Calculated properties

DFT (r2SCAN) predicts that Fe<sub>2</sub>Pt (No. 12) has a number of 3d electrons per iron atom in filled states of 6.7, a DOS-weighted average of E − E<sub>F</sub> over occupied Fe 3d states of -2.97 eV, a number of 5d electrons per platinum atom in filled states of 9.0 and a DOS-weighted average of E − E<sub>F</sub> over occupied Pt 5d states of -3.90 eV.
r2SCAN+U predicts that SrCrSn<sub>2</sub>F<sub>8</sub> (No. 47) has a number of 2p electrons per fluorine atom in filled states of 5.7 and a band center ε_2p − E<sub>VBM</sub> of occupied F states of -5.11 eV.
r2SCAN+U gives Ni<sub>3</sub>Cr<sub>2</sub>V(PO<sub>4</sub>)<sub>6</sub> (No. 146) a number of 3p electrons per phosphorus atom in filled states of 1.0, a DOS-weighted average of E − E<sub>F</sub> over occupied P 3p states of -5.67 eV, a number of 2p electrons per oxygen atom in filled states of 5.0 and a DOS-weighted average of E − E<sub>F</sub> over occupied O 2p states of -3.58 eV.
DFT (r2SCAN) predicts that Ba<sub>2</sub>Te<sub>3</sub>O<sub>10</sub> (No. 12) has a number of 2p electrons per oxygen atom in filled states of 5.0 and a band center ε_2p − E<sub>VBM</sub> of occupied O states of -3.65 eV.
DFT (r2SCAN) predicts that ScTi2P (Cmcm) has a number of 3d electrons per scandium atom in filled states of 1.9, a DOS-weighted average of E − E<sub>F</sub> over occupied Sc 3d states of -1.37 eV, a number of 3d electrons per titanium atom in filled states of 3.0, a DOS-weighted average of E − E<sub>F</sub> over occupied Ti 3d states of -1.32 eV, a number of 3p electrons per phosphorus atom in filled states of 3.9 and a DOS-weighted average of E − E<sub>F</sub> over occupied P 3p states of -4.08 eV.
DFT (r2SCAN) gives MnFe<sub>14</sub>Zn (No. 65) a number of 3d electrons per manganese atom in filled states of 5.8, a DOS-weighted average of E − E<sub>F</sub> over occupied Mn 3d states of -1.94 eV, a number of 3d electrons per iron atom in filled states of 6.8, a DOS-weighted average of E − E<sub>F</sub> over occupied Fe 3d states of -2.34 eV, a number of 3d electrons per zinc atom in filled states of 9.9 and a DOS-weighted average of E − E<sub>F</sub> over occupied Zn 3d states of -7.35 eV.
r2SCAN+rVV10 predicts that Sr<sub>4</sub>AsP<sub>2</sub> (No. 122) has a number of 4s electrons per arsenic atom in filled states of 1.8, a DOS-weighted average of E − E<sub>F</sub> over occupied As 4s states of -9.10 eV, a number of 4p electrons per arsenic atom in filled states of 4.8, a DOS-weighted average of E − E<sub>F</sub> over occupied As 4p states of -0.90 eV, a number of 3p electrons per phosphorus atom in filled states of 4.8 and a DOS-weighted average of E − E<sub>F</sub> over occupied P 3p states of -0.88 eV.
DFT (r2SCAN) gives Ag<sub>5</sub>Au<sub>6</sub>Zn (No. 65) a number of 4d electrons per silver atom in filled states of 9.9, a DOS-weighted average of E − E<sub>F</sub> over occupied Ag 4d states of -4.71 eV, a number of 5d electrons per gold atom in filled states of 9.8, a DOS-weighted average of E − E<sub>F</sub> over occupied Au 5d states of -4.49 eV, a number of 3d electrons per zinc atom in filled states of 10 and a DOS-weighted average of E − E<sub>F</sub> over occupied Zn 3d states of -7.78 eV.
DFT (r2SCAN) gives Pt7Ga2Sn (I4/mmm) a number of 5s electrons per tin atom in filled states of 1.4, a DOS-weighted average of E − E<sub>F</sub> over occupied Sn 5s states of -8.35 eV, a number of 5p electrons per tin atom in filled states of 2.5 and a DOS-weighted average of E − E<sub>F</sub> over occupied Sn 5p states of -5.14 eV.
r2SCAN+rVV10 gives CuAlP2Se6 (R3) a number of 3d electrons per copper atom in filled states of 9.8, a band center ε_3d − E<sub>VBM</sub> of occupied Cu states of -1.45 eV, a number of 3p electrons per aluminum atom in filled states of 1.8, a number of 3p electrons per phosphorus atom in filled states of 3.0, a number of 4p electrons per selenium atom in filled states of 4.4 and a band center ε_4p − E<sub>VBM</sub> of occupied Se states of -2.75 eV.
DFT (r2SCAN) gives Y3Ni2Ga4 (C2/m) a number of 4d electrons per yttrium atom in filled states of 2.1, a DOS-weighted average of E − E<sub>F</sub> over occupied Y 4d states of -2.35 eV, a number of 3d electrons per nickel atom in filled states of 8.9, a DOS-weighted average of E − E<sub>F</sub> over occupied Ni 3d states of -1.66 eV, a number of 4s electrons per gallium atom in filled states of 1.1 and a DOS-weighted average of E − E<sub>F</sub> over occupied Ga 4s states of -6.60 eV.
DFT (r2SCAN) predicts that tetragonal Ag2CeSi2 (I4/mmm, no. 139) has a number of 5d electrons per cerium atom in filled states of 2.3, a DOS-weighted average of E − E<sub>F</sub> over occupied Ce 5d states of -2.77 eV, a number of 4f electrons per cerium atom in filled states of 1.1, a DOS-weighted average of E − E<sub>F</sub> over occupied Ce 4f states of -0.56 eV, a number of 4d electrons per silver atom in filled states of 9.7 and a DOS-weighted average of E − E<sub>F</sub> over occupied Ag 4d states of -5.64 eV.
r2SCAN+rVV10 gives C<sub>2</sub>H<sub>8</sub>FN<sub>4</sub>O<sub>4</sub>P (No. 9) a number of 2p electrons per oxygen atom in filled states of 4.9, a band center ε_2p − E<sub>VBM</sub> of occupied O states of -2.61 eV, a number of 2p electrons per nitrogen atom in filled states of 4.1, a band center ε_2p − E<sub>VBM</sub> of occupied N states of -4.87 eV, a number of 2p electrons per fluorine atom in filled states of 5.5 and a band center ε_2p − E<sub>VBM</sub> of occupied F states of -5.20 eV.
r2SCAN+rVV10 predicts that SnBi (Fmmm) has a number of 6p electrons per bismuth atom in filled states of 3.1 and a DOS-weighted average of E − E<sub>F</sub> over occupied Bi 6p states of -2.78 eV.
DFT (r2SCAN) gives Tl<sub>4</sub>SrZn<sub>3</sub>F<sub>12</sub> (No. 229) a number of 6s electrons per thallium atom in filled states of 1.9, a band center ε_6s − E<sub>VBM</sub> of occupied Tl states of -1.85 eV, a number of 6p electrons per thallium atom in filled states of 0.4, a band center ε_6p − E<sub>VBM</sub> of occupied Tl states of -2.74 eV, a number of 3d electrons per zinc atom in filled states of 10 and a band center ε_3d − E<sub>VBM</sub> of occupied Zn states of -3.12 eV.
DFT (r2SCAN) gives Ti<sub>6</sub>Al<sub>2</sub>N (No. 164) a number of 3d electrons per titanium atom in filled states of 2.9, a DOS-weighted average of E − E<sub>F</sub> over occupied Ti 3d states of -1.55 eV, a number of 3p electrons per aluminum atom in filled states of 2.7, a DOS-weighted average of E − E<sub>F</sub> over occupied Al 3p states of -2.34 eV, a number of 2p electrons per nitrogen atom in filled states of 4.1 and a DOS-weighted average of E − E<sub>F</sub> over occupied N 2p states of -5.36 eV.
r2SCAN+rVV10 predicts that monoclinic AuAg2Te2 (C2/m, no. 12) has a number of 5p electrons per tellurium atom in filled states of 4.5 and a DOS-weighted average of E − E<sub>F</sub> over occupied Te 5p states of -3.27 eV.
DFT (r2SCAN) predicts that ZrNbAu<sub>2</sub>Ge<sub>4</sub> (No. 99) has a number of 4s electrons per germanium atom in filled states of 1.4, a DOS-weighted average of E − E<sub>F</sub> over occupied Ge 4s states of -8.89 eV, a number of 4p electrons per germanium atom in filled states of 2.8 and a DOS-weighted average of E − E<sub>F</sub> over occupied Ge 4p states of -3.61 eV.
DFT (r2SCAN) predicts that β-HfB<sub>2</sub>O<sub>5</sub> has a number of 5d electrons per hafnium atom in filled states of 1.6, a band center ε_5d − E<sub>VBM</sub> of occupied Hf states of -3.59 eV, a number of 2p electrons per boron atom in filled states of 1.0, a band center ε_2p − E<sub>VBM</sub> of occupied B states of -5.54 eV, a number of 2p electrons per oxygen atom in filled states of 4.9 and a band center ε_2p − E<sub>VBM</sub> of occupied O states of -3.21 eV.
r2SCAN+rVV10 predicts that Cs3K3Te2Se4 (P-62m) has a number of 5p electrons per tellurium atom in filled states of 4.8, a band center ε_5p − E<sub>VBM</sub> of occupied Te states of -1.38 eV, a number of 4p electrons per selenium atom in filled states of 4.8 and a band center ε_4p − E<sub>VBM</sub> of occupied Se states of -1.72 eV.
DFT (r2SCAN) predicts that AgZr<sub>3</sub>S<sub>6</sub> (No. 148) has a number of 4d electrons per silver atom in filled states of 9.8, a DOS-weighted average of E − E<sub>F</sub> over occupied Ag 4d states of -4.49 eV, a number of 4d electrons per zirconium atom in filled states of 2.7, a number of 3p electrons per sulfur atom in filled states of 4.6 and a DOS-weighted average of E − E<sub>F</sub> over occupied S 3p states of -4.01 eV.
DFT (r2SCAN) gives MgGa<sub>2</sub>S<sub>4</sub> (No. 111) a number of 4s electrons per gallium atom in filled states of 1.0, a band center ε_4s − E<sub>VBM</sub> of occupied Ga states of -7.31 eV, a number of 4p electrons per gallium atom in filled states of 1.7, a number of 3p electrons per sulfur atom in filled states of 4.8 and a band center ε_3p − E<sub>VBM</sub> of occupied S states of -2.12 eV.
DFT (r2SCAN) predicts that Pt<sub>2</sub>O<sub>3</sub> (No. 65) has a number of 5d electrons per platinum atom in filled states of 8.0, a DOS-weighted average of E − E<sub>F</sub> over occupied Pt 5d states of -3.57 eV, a number of 2p electrons per oxygen atom in filled states of 4.8 and a DOS-weighted average of E − E<sub>F</sub> over occupied O 2p states of -5.73 eV.
DFT (r2SCAN) predicts that Zr<sub>2</sub>ZnGe (No. 11) has a number of 4d electrons per zirconium atom in filled states of 3.2, a DOS-weighted average of E − E<sub>F</sub> over occupied Zr 4d states of -1.59 eV, a number of 3d electrons per zinc atom in filled states of 9.9, a DOS-weighted average of E − E<sub>F</sub> over occupied Zn 3d states of -7.24 eV, a number of 4s electrons per germanium atom in filled states of 1.4 and a DOS-weighted average of E − E<sub>F</sub> over occupied Ge 4s states of -8.98 eV.